r2SCAN meta-GGA run on amorphous In-Zn oxide (In:Zn = 5:1), O atom (bonded to 3 In; 3.40 Å from the defect) at an O vacancy with one H 2.8 Å away (charge -1; as H on metal; the missing O was bonded to 2 In and 1 Zn; the metals nearest to the vacant site are In at 1.8 Å, Zn at 1.9 Å, In at 2.5 Å, Zn at 2.7 Å and In at 3.6 Å) (remark: such values missed their lab check; a learned potential made the glass; it may ionize in a larger cell; metals trap two of the electrons, and in HSE06 such forms are almost never as stable as charge +1; the sign means little, as η is near 1) finished: nuclear quadrupole coupling constant C_Q of ¹⁷O = 3.22 MHz, asymmetry parameter η of the electric field gradient tensor = 0.95
r2SCAN meta-GGA run on N on Si's site with added H near the SiO₂/Si(001) interface, model 2, 0.8 angstroms inside the SiO₂ (amorphous) from interface 1 (remark: one site in one model; includes a wider rearrangement of the stack; its depth differs with its charge; not checked against measurements) finished: binding energy of H relative to a free H atom (positive if bound), charge state 0 before and after binding = 4.86 eV, H detachment energy to a free atom (electron chemical potential at the Si conduction band bottom, positive if bound) = 4.04 eV
r2SCAN meta-GGA run on 2D SnSe (monolayer, SnS prototype), at -2% strain along the armchair axis with the other axis held, in a form that is relaxed from a start with the two planes slid opposite ways, and the metals close together between the chalcogens, on the polar form's lattice (remark: not checked against measurements) finished: energy measured from that of the polar phase = 212.28 meV per 4-atom cell
r2SCAN meta-GGA run on alpha-Al2O3 (space group R-3c), Ge on Al's site next to La on Al's site, in its lowest form at each charge (remark: its two charges lie on unlike sites or axes; not checked against measurements) finished: transition level ε(1+/1-) measured from the VBM = 4.83 eV, d(ET − EV)/dp, +1/-1 level = 30 meV/GPa, pressure coefficient of EC − ε(+1/-1) = 20 meV/GPa
HSE06 (partly with r²SCAN force constants) + T-matrix run on c-boron nitride, iron interstitial (Feᵢ), charge state +1, 1 unpaired electron (remark: not checked against measurements; the defect's scattering is probably a little low; a charged defect's resonance can depend on the cell's size; leaves out scattering by the defect's spin or reorientation; from a small supercell, whose images affect the defect strongly; rough, as a distortion around the defect is nearly unstable) finished: lowest frequency of resonant phonon scattering, identified from phase shifts, sharp or broad = 4.2 THz
r²SCAN on r²SCAN+rVV10 geometries run on hydroxylated monoclinic HfO₂ (-111) facet with 2.3 terminal OH and 2.3 μ-OH groups per nm², surface O atom (bonded to Hf, and to Zr of the adsorbate; 0.3 Å above the adsorbate-free surface's top heavy atom) beside the adsorbed product of the step O-H* + O-Zr(C5H5)(NMe2)2* → (O)2Zr(C5H5)(NMe2)* + HNMe2 (earlier: ZrCp(NMe2)3 binds at O-H and loses NMe2 as HNMe2), 0.76 nm⁻² coverage (remark: the product may have lower forms) finished: O Bader charge (ground state) = -1.21 e, net Bader charge of the core-ionized oxygen atom, core-hole charge included = -0.74 e
r2SCAN meta-GGA run on 4H-silicon carbide, defect pair of carbon-site sulfur and a carbon interstitial (S(C)–Cᵢ), hexagonal C site, spin moment 1 μB in charge state +1 and 0 μB in charge state 0, metastable in charge state +1 (remark: it has rearranged away from the named sites; such values missed their lab check) finished: emission bandwidth at 0 K for electron capture by a center of charge +1 = 0.39 eV
rev-vdW-DF2//r²SCAN+rVV10 run on Si₃N₄ (amorphous, surface NH₂: 4.3 nm⁻², surface NH: 4.3 nm⁻²), etch step (*N)3Si(NH2) + HF(g) + NH3(g) → (*N)3SiF + NH3(g) + NH3(g) (HF replacing NH2, with NH3 as the proton's relay), surface Si with pre-reaction bonds to N of 1.73, 1.73, 1.79 and 1.79 Å, of which the 1.73 Å one breaks, lateral cell area 1.16 nm² (remark: not checked against measurements; a proton is already shared or passed in the adsorbed state; one patch of a glass that a learned potential made; one site of one small amorphous model; the surface is metastable, as it has a lower form) finished: total binding energy of the two coadsorbed reactants relative to the free molecules and surface (negative if bound) = -1.47 eV
r2SCAN meta-GGA run on Ga-Zn-O in the amorphous phase (Ga:Zn at. ratio 5:1), O atom (bonded to 3 Ga at 1.83 to 1.89 Å) (the higher in coupling of 2 such), defect-free, melt-quenched sample 8 (remark: such values missed their lab check; a learned potential made the glass) finished: nuclear quadrupole coupling constant C_Q of ¹⁷O = 6.59 MHz, asymmetry parameter η of the electric field gradient tensor = 0.33
LAK ΔSCF on r²SCAN geometries run on In-Zn-O in the amorphous phase (In:Zn at. ratio 1:2), In atom (neighbours O at 2.12, 2.14, 2.15, 2.30 and 2.34 Å; nearest metal Zn at 3.18 Å), defect-free, melt-quenched sample 7 (remark: not checked against measurements; a learned potential made the glass) finished: XPS chemical shift ΔEb of the In 3d level relative to its mean in the defect-free film = 0.54 eV
r2SCAN meta-GGA run on near-interface Si vacancy, ZrO₂/SiO₂ on (001) Si, 1.7 Å inside the Si from Si/SiO₂ interface 1 (top (001) face of Si), site with 4 bonds to Si (remark: one site in one model; a nearby site is lower; a lower state of another sort isn't counted; the defect moves or rebonds away from this site; includes a wider rearrangement of the stack; the same calculation in HSE06 missed its lab check) finished: ε(+1/0) − E_VBM, Si = 0.04 eV
r2SCAN meta-GGA run on Ru1 Ti1 (space group Pm-3m), vacancy-mediated lithium diffusion, on the Ti sublattice, in a pair with one Ti vacancy finished: Q_Bader(Li), lowest-energy state = 0.84 e, Li magnetic moment in the lowest-energy configuration = 0 Bohr magnetons, defect relaxation volume in the ground state = -9.5 Å³, minimum Li-Ru distance in the ground state = 2.68 angstrom, minimum Li-Ti distance in the ground state = 2.98 angstrom
LAK on r²SCAN geometries run on In-Zn-O in the amorphous phase (In:Zn at. ratio 1:3), O atom (bonded to 2 In and 1 Zn; 2.97 Å from the defect) at an O vacancy (charge +2; the missing O was bonded to 1 In and 3 Zn; nearest metals Zn at 2.2 Å, Zn at 2.4 Å, Zn at 2.4 Å, In at 2.6 Å and Zn at 3.1 Å) (remark: such values missed their lab check; a learned potential made the glass; the sign means little, as η is near 1) finished: nuclear quadrupole coupling constant C_Q of ¹⁷O = 5.40 MHz
HSE06-D3(BJ)//r²SCAN+rVV10 run on fluorinated anatase TiO2(101), with 5.2 terminal F and 5.2 bridging F per nm², etch step *TiF + *O + HF(g) + H2O(g) → *TiF-F + *O-H + H2O(g), where F is shared with Ti (HF splitting its H-F bond over TiF and O, with H2O as the proton's relay), at a site with one Ti that starts bonded to O at 1.86, O at 1.93, O at 1.93, O at 1.96, O at 2.00 and F at 1.98 Å, 1.16 nm² cell (remark: the saddle covers only a later part of the step) finished: calculated electronic gap of the thin slab model at the TS geometry, counting surface states = 4.08 eV
PBEsol on HSE06 geometries run on tetragonal strontium titanate (space group I4/mcm), titanium-site cobalt (Co(Ti)), spin-2 center in the -1 charge state, symmetry close to C1 (remark: the ground state is unsure; some of the distortion may be the host's own) finished: sum of Co atomic spin populations = 2.89 electrons, sum of O atomic spin populations = 1.02 electrons, sum of Sr atomic spin populations = 0.00 electrons, sum of Ti atomic spin populations = 0.09 electrons
r2SCAN meta-GGA run on Al3 Ru2 (space group I4/mmm), Os₂Al₃ prototype, fully relaxed shear in the (110)[1-10] slip system finished: lowest Christoffel eigenvalue ρv² over all propagation directions at 17.5% shear strain = 43.6 GPa
r²SCAN molecular dynamics run on Cl/Si(100) at a coverage of 10.2 atoms/nm² (starting from the clean p(2×2) buckled-dimer surface), one impact of a neutral 50 eV Ar atom, incidence angle 0° from the normal, aiming point displaced 0.1 Å from the centre of the widest gap between the outermost atoms, closest approach of the incident line 0.29 Å to Cl 1.1 Å down and 0.60 Å to Si 3.0 Å down from the top, substrate temperature 0 K, depths taken below the uppermost host atom, with negative values above it (remark: one trajectory, not a mean) finished: substrate kinetic energy Ek at 0.8 fs = 0.00 eV, substrate kinetic energy Ek at 5 fs = 0.00 eV, substrate kinetic energy Ek at 9.2 fs = 0.01 eV, substrate kinetic energy Ek at 13.5 fs = 0.37 eV, substrate kinetic energy Ek at 18.8 fs = 10.63 eV, substrate kinetic energy Ek at 20.1 fs = 17.58 eV
HSE06 on r²SCAN geometries run on amorphous oxide with a metal composition of In:Ga:Zn = 2:1:3, In atom (with a share of the trapped electrons; neighbours O at 2.16, 2.17 and 2.19 Å; nearest metal Zn at 2.62 Å; 4.66 Å from the defect) at interstitial H (charge -1; as a hydroxyl; nearest metals Zn at 2.1 Å, Zn at 2.3 Å, Zn at 2.4 Å, In at 2.5 Å and In at 2.7 Å) (remark: such values missed their lab check, which had only other elements; a learned potential made the glass; the structure isn't a minimum in HSE06; metals trap two of the electrons, and in HSE06 such forms are almost never as stable as charge +1; includes a lasting rearrangement of the glass) finished: ¹¹⁵In quadrupolar coupling constant C_Q = -325 MHz, asymmetry parameter η of the electric field gradient tensor = 0.35
LAK on r²SCAN geometries run on amorphous oxide with a metal composition of In:Ga:Zn = 1:3:2, Ga atom (bonded to 4 O; 2.60 Å from the defect) at interstitial H (charge -1; as H on metal; nearest metals Zn at 1.7 Å, Zn at 1.7 Å, Ga at 2.6 Å, Ga at 3.0 Å and Zn at 3.6 Å) (remark: such values missed their lab check; a learned potential made the glass; usually not the lowest form at this charge) finished: gallium-71 quadrupolar coupling C_Q = 6.9 MHz
r2SCAN meta-GGA run on In-Ga-O in the amorphous phase (In:Ga at. ratio 3:1), In atom (bonded to 6 O at 2.09 to 2.40 Å), defect-free, melt-quenched sample 7 (remark: such values missed their lab check, which had only other elements; a learned potential made the glass; the sign means little, as η is near 1) finished: ¹¹⁵In quadrupolar coupling constant C_Q = -237 MHz, asymmetry parameter η of the electric field gradient tensor = 0.90
r²SCAN with HSE06 band edges run on Al3 As4 In1 (space group P-43m), tungsten interstitial (Wᵢ), ordered alloy, under the most favorable growth conditions for the defect, Δμ_W = 0 eV relative to the elemental phase (remark: a lower state may be missing; not checked against measurements) finished: formation energy in the +2 charge state with the Fermi level at the valence band maximum = 3.02 eV, formation energy in the +1 charge state with the Fermi level at the valence band maximum = 3.63 eV, formation energy in the 0 charge state with the Fermi level at the valence band maximum = 4.74 eV, formation energy in the -2 charge state with the Fermi level at the valence band maximum = 9.73 eV, defect formation energy E^f for a mid-gap Fermi level = 4.70 eV
r²SCAN+rVV10 with HSE06 band edges run on Al2SbAs (space group P-4m2), interstitial Si, an ordered alloy (remark: a lower state may be missing) finished: ZPL (h⁺ capture at q = 0) = 0.90 eV, lattice relaxation energy for hole capture by the 0 charge state = 0.80 eV
optB88-vdW//rev-vdW-DF2 run on Al–N(CH₃)₂ bond cleavage in Al(N(CH₃)₂)(CH₃)* to Al(CH₃)* + N(CH₃)₂* on the Al-terminated (110) surface of D023-ZrAl₃ (remark: this method puts whole depositions too far uphill) finished: ΔE of reaction with adsorbates at infinite separation = -0.02 eV
HSE06 on r²SCAN geometries run on amorphous oxide with a metal composition of In:Ga:Zn = 3:2:1, In atom (bonded to 4 O; 3.29 Å from the defect) at an O vacancy holding one H (charge +1; as H on metal; the missing O was bonded to 1 In, 2 Ga and 1 Zn; nearest metals Ga at 1.9 Å, In at 2.4 Å, Zn at 2.5 Å, Ga at 2.6 Å and Ga at 3.5 Å) (remark: such values missed their lab check, which had only other elements; a learned potential made the glass) finished: ¹¹⁵In quadrupolar coupling constant C_Q = 303 MHz
optB88-vdW//rev-vdW-DF2 run on reaction SiHCl3* → SiCl3* + H* on Si-terminated C54-TiSi2(111) precovered with 3.9 (Cp) per nm², periodic surface cell of 1.82 square nanometres (remark: the same calculation in rev-vdW-DF2 missed its lab check on clean surfaces' barriers; the layer has a lower arrangement that the search missed; DFT didn't follow the whole path; the saddle is mainly another motion than the bond's breaking) finished: forward barrier Ea,fwd, referenced to the adsorbed reactant = 1.69 eV, apparent activation barrier, referenced to the gas-phase reactant = 1.15 eV
binary-encounter-Bethe (BEB) theory on G0W0 levels//ωB97X-D3(BJ) run on gaseous Ir(dmae), name: (2-dimethylaminoethoxo)iridium (remark: not checked against measurements) finished: total electron-impact ionization cross section at the peak = 26.6 Å², peak position of the electron-impact ionization cross section = 70 eV
r²SCAN+rVV10 run on adsorbate-free Mo(110), band of the antisymmetric W-Cl stretch of Cl bonded to Mo and W (one mode per cell) at the reacting site after the step WCl5 → WCl4* + Cl*, slab model with a cell area of 1.1 nm² (remark: not checked against measurements; the product may have lower forms) finished: IR intensity per cell from the dynamic dipole normal to the surface = 0.0 km/mol
vdW-DF2 run on Si₂Cl₆ adsorbate on the clean (0001) surface of titanium, coverage 0.84 per nm², reacted: split into Si2 (on Ti) and 6 × Cl (on Ti), 6 Si-Cl bonds opened (remark: the same calculation in r2SCAN+rVV10 missed its lab check; other products may be lower) finished: adsorption energy with surface reaction, referenced to the gas-phase molecule (exothermic negative) = -12.36 eV
r2SCAN meta-GGA run on amorphous In-Ga oxide (In:Ga = 1:1), Ga atom (bonded to 4 O; 3.42 Å from the defect) at interstitial H (charge -1; as a hydroxyl; nearest metals Ga at 2.3 Å, Ga at 2.6 Å, In at 2.6 Å, In at 2.9 Å and Ga at 3.1 Å) (remark: such values missed their lab check; a learned potential made the glass; metals trap two of the electrons, and in HSE06 such forms are almost never as stable as charge +1; includes a lasting rearrangement of the glass) finished: gallium-71 quadrupolar coupling C_Q = 12.4 MHz, asymmetry parameter η of the electric field gradient tensor = 0.06
HSE06 ΔSCF on r²SCAN+rVV10 geometries run on clean wurtzite ZnO(10-10), C atom (in CH3; bonded to 3 H, and to Zn of the surface) of the adsorbed product of the step GaMe3 → GaMe2* + Me*, 0.75 nm⁻² coverage (remark: not checked against measurements; the product may have lower forms) finished: C 1s XPS chemical shift vs. gas-phase Ga(CH3)3 (C bonded to 3 H and Ga) = -1.93 eV
PW6B95-D3(BJ)//ωB97X-D3(BJ) run on gas-phase oxygen transfer Ir(EtCp)(CO) + N2O → IrO(EtCp)(CO) + N2 (remark: the same calculation in ωB97M-V missed its lab check on activation energies; strong spin-orbit coupling is left out; a far lower saddle may exist) finished: ΔHTS (298 K, singlet, step 2 of 2, vs. separated reactants) = -22.0 kJ mol⁻¹
DFT (PBEsol) run on tetragonal (P42/nmc) ZrO2 with La on 3.12% of the cation sites and V on 3.12% of the cation sites, stress-free, one quasi-random Zr30LaVO64 cell (remark: the same calculation in r2SCAN+rVV10 missed its lab check) finished: ⟨ε^S⟩, static relative permittivity = 45.0, smallest principal component of the clamped static dielectric tensor = 22.6, intermediate principal static κ at fixed strain = 54.3, largest principal static dielectric constant at fixed strain = 58.1